{"compound": "Li5AlO4", "space_group": "Pmmn", "system": "(010) surface, 6.4 Å film", "method": "r2SCAN", "mean distance to the nearest neighbour [Å]": 1.809, "distance between the film's outermost nuclei [Å]": 5.971, "shortest distance between two atoms [Å]": 1.739}
{"compound": "Ge2 Pt1", "space_group": "Pnnm, No. 58", "system": "(010) surface plane, 15.5 Å thin film", "method": "PBEsol", "mean distance to the nearest neighbour [Å]": 2.480, "distance between the film's outermost nuclei [Å]": 13.87, "shortest distance between two atoms [Å]": 2.442}
{"compound": "Si1 Ti1", "system": "(001) surface slab, ~10 Å thick, outermost Si replaced by C", "method": "PBEsol", "mean distance to the nearest neighbour [Å]": 2.309, "height between the outermost atoms [Å]": 8.404, "distance from a replaced site to the nearest atom of the rest of the film [Å]": 2.106}
{"compound": "Al1 As2 Ga1", "space_group": "Cm, No. 8", "system": "(010) surface plane, 4.0 Å thin film", "method": "LDA", "mean distance to the nearest neighbour [Å]": 2.382, "distance between the film's outermost nuclei [Å]": 2.481, "shortest distance between two atoms [Å]": 2.378}
{"compound": "Ge2 Sb4 Se1 Te7", "space_group": "Cm, No. 8", "system": "two-dimensional crystal, layer number N = 1", "method": "r2SCAN+rVV10", "mean distance to the nearest neighbour [Å]": 2.933, "height between the outermost atoms [Å]": 11.05, "lattice constant a [Å]": 4.193, "lattice constant b [Å]": 7.245}
{"compound": "zincite (ZnO)", "system": "(10-10) surface plane, 8.5 Å thin film", "method": "r2SCAN", "mean distance to the nearest neighbour [Å]": 1.905, "distance between the film's outermost nuclei [Å]": 6.554, "shortest distance between two atoms [Å]": 1.851}
{"compound": "L11 NiCu", "system": "(10-10) surface plane, 5.7 Å thin film", "method": "PBEsol", "mean distance to the nearest neighbour [Å]": 2.409, "distance between the film's outermost nuclei [Å]": 4.785, "shortest distance between two atoms [Å]": 2.347}
{"compound": "beta-FeB", "space_group": "Pnma", "system": "(001) surface, 6.0 Å film", "method": "PBE", "mean distance to the nearest neighbour [Å]": 1.895, "distance between the film's outermost nuclei [Å]": 4.930, "shortest distance between two atoms [Å]": 1.666}